Calculations on LiTlRuBr6 [P312] with r2SCAN+rVV10 yield an average QTAIM atomic volume of Li of 3.6 Å³, an average QTAIM atomic volume of Tl of 30.5 Å³, an average QTAIM atomic volume of Ru of 14.2 Å³ and an average QTAIM atomic volume of Br of 35.6 Å³.
With r2SCAN, we obtain for intermetallic IrGa2Sn [#63] an average QTAIM atomic volume of Ir of 21.8 Å³, an average QTAIM atomic volume of Ga of 15.2 Å³ and an average QTAIM atomic volume of Sn of 18.7 Å³.
With r2SCAN+rVV10, we obtain for Ag2PdGeSe4 [#82] an average QTAIM atomic volume of Ag of 22.6 Å³, an average QTAIM atomic volume of Pd of 22.0 Å³, an average QTAIM atomic volume of Ge of 16.8 Å³ and an average QTAIM atomic volume of Se of 27.8 Å³.
Calculations on SrAt2·2H2O [#15] with r2SCAN yield an average QTAIM atomic volume of Sr of 20.0 Å³, an average QTAIM atomic volume of O of 16.9 Å³, an average QTAIM atomic volume of H of 2.5 Å³ and an average QTAIM atomic volume of At of 51.2 Å³.
Calculations on intermetallic Zr2CrPt9 [#123] with r2SCAN yield an average QTAIM atomic volume of Zr of 11.3 Å³, an average QTAIM atomic volume of Cr of 10.0 Å³ and an average QTAIM atomic volume of Pt of 17.5 Å³.
Calculations on the rubidium sodium gallium arsenide Rb2NaGaAs2 [#72] with r2SCAN+rVV10 yield an average QTAIM atomic volume of Rb of 30.7 Å³, an average QTAIM atomic volume of Na of 9.9 Å³, an average QTAIM atomic volume of Ga of 16.8 Å³ and an average QTAIM atomic volume of As of 41.9 Å³.
Calculations on AuGeTe [#31] with r2SCAN+rVV10 yield an average QTAIM atomic volume of Au of 24.7 Å³, an average QTAIM atomic volume of Ge of 17.9 Å³ and an average QTAIM atomic volume of Te of 34.1 Å³.
With r2SCAN, we obtain for CaRhPN [#129] an average QTAIM atomic volume of Ca of 12.8 Å³, an average QTAIM atomic volume of Rh of 16.5 Å³, an average QTAIM atomic volume of P of 11.7 Å³ and an average QTAIM atomic volume of N of 18.6 Å³.
Calculations on intermetallic TiMo2Al [#216] with r2SCAN yield an average QTAIM atomic volume of Ti of 10.4 Å³, an average QTAIM atomic volume of Mo of 19.7 Å³ and an average QTAIM atomic volume of Al of 12.3 Å³.
Calculations on the holmium copper tin sulfide Ho3CuSnS7 [#173] with r2SCAN yield an average QTAIM atomic volume of Ho of 15.5 Å³, an average QTAIM atomic volume of Cu of 13.4 Å³, an average QTAIM atomic volume of Sn of 16.0 Å³ and an average QTAIM atomic volume of S of 25.3 Å³.
With r2SCAN, we obtain for intermetallic BaPdPtSn [#160] an average QTAIM atomic volume of Ba of 28.3 Å³, an average QTAIM atomic volume of Pd of 23.6 Å³, an average QTAIM atomic volume of Pt of 27.4 Å³ and an average QTAIM atomic volume of Sn of 24.2 Å³.
Calculations on the barium platinum copper antimonide BaPtCuSb2 [#129] with r2SCAN yield an average QTAIM atomic volume of Ba of 25.7 Å³, an average QTAIM atomic volume of Pt of 25.6 Å³, an average QTAIM atomic volume of Cu of 17.1 Å³ and an average QTAIM atomic volume of Sb of 26.0 Å³.
With r2SCAN, we obtain for the lanthanum manganese nickel phosphide La2MnNi3P4 [#115] an average QTAIM atomic volume of La of 19.5 Å³, an average QTAIM atomic volume of Mn of 11.8 Å³, an average QTAIM atomic volume of Ni of 12.3 Å³ and an average QTAIM atomic volume of P of 18.0 Å³.
Calculations on Ag3SbTe3 [#148] with r2SCAN+rVV10 yield an average QTAIM atomic volume of Ag of 21.4 Å³, an average QTAIM atomic volume of Sb of 24.7 Å³ and an average QTAIM atomic volume of Te of 33.7 Å³.
With r2SCAN, we obtain for intermetallic MnCu4Ga [#65] an average QTAIM atomic volume of Mn of 11.2 Å³, an average QTAIM atomic volume of Cu of 12.5 Å³ and an average QTAIM atomic volume of Ga of 13.2 Å³.
With r2SCAN+rVV10, we obtain for the radium strontium bromide RaSrBr4 [#166] an average QTAIM atomic volume of Ra of 31.1 Å³, an average QTAIM atomic volume of Sr of 20.2 Å³ and an average QTAIM atomic volume of Br of 39.9 Å³.
Calculations on Rb2Pu3AsO12 [#2] with r2SCAN+U yield an average QTAIM atomic volume of Rb of 31.1 Å³, an average QTAIM atomic volume of Pu of 14.5 Å³, an average QTAIM atomic volume of As of 5.9 Å³ and an average QTAIM atomic volume of O of 16.2 Å³.
Calculations on the rubidium sodium yttrium chloride Rb2NaYCl6 [#14] with r2SCAN+rVV10 yield an average QTAIM atomic volume of Rb of 28.6 Å³, an average QTAIM atomic volume of Na of 8.8 Å³, an average QTAIM atomic volume of Y of 13.7 Å³ and an average QTAIM atomic volume of Cl of 34.8 Å³.
Calculations on the cesium chromium titanium sulfide Cs2CrTiS4 [#70] with r2SCAN+rVV10 yield an average QTAIM atomic volume of Cs of 39.0 Å³, an average QTAIM atomic volume of Cr of 13.2 Å³, an average QTAIM atomic volume of Ti of 10.4 Å³ and an average QTAIM atomic volume of S of 36.0 Å³.
Calculations on the sodium rhodium hydride Na3RhH4 [#63] with r2SCAN yield an average QTAIM atomic volume of Na of 10.0 Å³, an average QTAIM atomic volume of Rh of 28.4 Å³ and an average QTAIM atomic volume of H of 12.0 Å³.
With r2SCAN, we obtain for AcPd2F8 [Immm] an average QTAIM atomic volume of Pd of 13.2 Å³, an average QTAIM atomic volume of Ac of 20.7 Å³ and an average QTAIM atomic volume of F of 14.1 Å³.
Calculations on C26H34N4O6S2 [#2] with r2SCAN+rVV10 yield an average QTAIM atomic volume of C of 8.5 Å³, an average QTAIM atomic volume of H of 5.9 Å³, an average QTAIM atomic volume of O of 15.7 Å³, an average QTAIM atomic volume of N of 15.4 Å³ and an average QTAIM atomic volume of S of 29.2 Å³.
With r2SCAN, we obtain for Ca2AsPO7 [Cm] an average QTAIM atomic volume of Ca of 12.3 Å³, an average QTAIM atomic volume of As of 7.4 Å³, an average QTAIM atomic volume of P of 2.8 Å³ and an average QTAIM atomic volume of O of 16.5 Å³.
With r2SCAN+rVV10, we obtain for CH7CuN9 [C2/c] an average QTAIM atomic volume of Cu of 9.8 Å³, an average QTAIM atomic volume of C of 7.0 Å³, an average QTAIM atomic volume of N of 13.1 Å³ and an average QTAIM atomic volume of H of 3.5 Å³.